Calculated properties

crystal; symmetry; case; theory; remark; result
SrTeF₆; C2/m; (100) surface plane, 13.4 Å film; PBEsol; -; "average distance from each atom to its closest neighbor 2.101 Å; geometric slab thickness excluding atomic radii 12.69 Å; minimum distance between any two atoms 1.906 Å"
Cs₆AlSb₃; P2₁/m; -; BEEF-vdW; doubtful: it includes the strain energy of another functional's geometry; formation energy per atom -0.43 eV per atom
ScInCrWO₈; P3m1; -; HSE06; -; formation energy per atom -2.10 eV per atom
ZrMn₆Sn₆; P6/mmm; tin-site indium (site 2 of 3), 1 in 18; PBEsol+DMFT; -; "maximum long-time d-shell magnetic moment in the paramagnetic phase 2.394 μ_B; maximum short-time (τ = 0) d-shell moment 2.900 μ_B"
La₂NiSn₄; Amm2; -; SOGGA; doubtful: it includes the strain energy of another functional's geometry; formation energy per atom -0.76 eV per atom
CaPbHf₂O₆; Imm2; -; PBEsol0; -; "theoretical largest gap near EF 5.157 eV; theoretical energy of the lowest unoccupied state relative to the highest occupied state 5.157 eV"
CoNi₂Zn; I4/mmm; (100) surface plane, 5.3 Å film; r2SCAN+rVV10; -; net spin moment 0.75 μ_B/atom
Ag₂GaBO₄; I4̄; gallium-site cadmium, 1 in 5; PBEsol; -; ΔE_sub 3.09 eV
HfCrS2Te2; P2/m; sheet, 1 layer; rev-vdW-DF2; -; "average distance from each atom to its closest neighbor 2.534 Å; thickness t measured between outermost atomic centres 3.851 Å; unit-cell edge length a 3.596 Å; b-axis length 6.070 Å"
Au₂Ag₇; P3̄1m; -; HSE06; -; electronic DOS in a window of about ±0.4 eV centered on the Fermi energy 0.217 states/eV per atom
Hf₃N; P6₃22; -; PBEsol; -; electronic DOS in a window of about ±0.4 eV centered on the Fermi energy 0.546 states/eV per atom
YMnGeO5; P-1; neutral Y vacancy, 32-atom cell; PBEsol; -; "total spin moment per cell 1 μ_B; maximum local spin moment 2.765 μ_B"